| Crystal | Symmetry | Method | Remark | net spin moment [μB per atom] |
|---|---|---|---|---|
| Cu3S2TaTe2 | Cmm2, no. 35 | HSE06 hybrid DFT | - | 0.00 |
| BCu2FeO5 ludwigite | - | r2SCAN+U | - | 0.00 |
| orthorhombic neodymium cobaltite | Pnma, no. 62 | r2SCAN meta-GGA | 4f moments left out | 0.00 |
| chalcopyrite magnesium silicon arsenide | - | HSEsol | - | 0.00 |
| Ga2O5Sr2 | Pbca, no. 61 | r2SCAN meta-GGA | - | 0.00 |
| Cu3STaTe3 | R3m, no. 160 | HSE06+D3 | - | 0.00 |
| SrSi2O5 | C2/c | r2SCAN meta-GGA | - | 0.00 |
| calcium selenite | Pnma, no. 62 | r2SCAN meta-GGA | - | 0.00 |
| Bi4GeTe7 | P-3m1, no. 164 | r2SCAN+rVV10 | - | 0.00 |
| Cu5Pt7 | Pmm2, no. 25 | r2SCAN meta-GGA | - | 0.00 |
| CdCsIn3 | I4mm, no. 107 | r2SCAN+rVV10 | - | 0.00 |
| Cu2MgS3SeSi | Cm, no. 8 | HSE06 hybrid DFT | - | 0.00 |